Simulation summary

According to DFT-LDA, a bilayer of α-In2Se3-type In2S3 (fourfold side down) on α-In2Se3-type In2S3 (fourfold side up) midway between AcBbA BcCaB and AcBbA CaAbC stacking (sites lettered from the bottom, anions in capitals, in an applied vertical field D/ε0, positive upward, atoms held fixed) (remark: not checked against measurements) has an energy relative to AcBbA BcCaB stacking at 2 V/nm of 20.64 meV per unit cell.